crystal	space group	system	theory	remark	E$_{f}$ [eV]
Sc6InS4	P21/m	neutral Sc vacancy (3-fold site), 44-atom cell, from the pure elements	BEEF-vdW	doubtful: it includes the strain energy of another functional's geometry	1.43
triclinic Ba$_{9}$In$_{4}$N	#2	neutral Ba vacancy (V$_\text{Ba}$) (3-fold site), 28-atom cell, μ$_{i}$ = μ$_{i}$(pure element)	r2SCAN meta-GGA	-	1.61
orthorhombic Cs$_{4}$Au$_{2}$AsSb	#38	neutral As-on-Sb antisite defect (As$_\text{Sb}$), 32-atom cell, μ$_{i}$ = μ$_{i}$(pure element)	TM	doubtful: it includes the strain energy of another functional's geometry	0.18
rhombohedral Ag$_{6}$InAl	#148	neutral In vacancy (V$_\text{In}$), 32-atom cell, μ$_{i}$ = μ$_{i}$(pure element)	DFT (PBEsol)	doubtful	1.47
monoclinic Ag$_{2}$Zn$_{3}$Al$_{2}$	#12	neutral Zn vacancy (V$_\text{Zn}$) (next to 4 Ag, 3 Al and 5 Zn), 28-atom cell, μ$_{i}$ = μ$_{i}$(pure element)	DFT (PBEsol)	-	0.53
orthorhombic In$_{4}$AlP$_{3}$As$_{2}$	#44	neutral Al-on-As antisite defect (Al$_\text{As}$), 30-atom cell, μ$_{i}$ = μ$_{i}$(pure element)	HSE06 hybrid DFT	doubtful: it includes the strain energy of another functional's geometry	3.41
monoclinic In$_{3}$AlN$_{4}$	#6	neutral In vacancy (V$_\text{In}$) (site 6 of 6), 32-atom cell, μ$_{i}$ = μ$_{i}$(pure element)	MS-B86bl	doubtful: it includes the strain energy of another functional's geometry	5.21
rhombohedral Zn$_{7}$S$_{4}$Te$_{3}$	#160	neutral Zn vacancy (V$_\text{Zn}$) (site 3 of 7), 42-atom cell, μ$_{i}$ = μ$_{i}$(pure element)	DFT (PBEsol)	-	3.37
cubic Cs$_{2}$SrCdCl$_{6}$	#225	neutral Cl vacancy (V$_\text{Cl}$), 30-atom cell, μ$_{i}$ = μ$_{i}$(pure element)	DFT (PBEsol)	-	3.68
Cd6SSeTe4	P3m1	neutral Se-on-Te antisite (site 1 of 4), 36-atom cell, from the pure elements	PET-OMat-S+D3(BJ) (machine-learned potential)	-	-0.42
Mg2Cd2S3Se	Cmmm	neutral Cd vacancy, 32-atom cell, from the pure elements	r2SCAN+D4	-	3.18
tetragonal Ta$_{5}$Mo$_{4}$Fe	#123	neutral Mo vacancy (V$_\text{Mo}$) (14-fold site), 40-atom cell, μ$_{i}$ = μ$_{i}$(pure element)	DFT (PBEsol)	-	3.28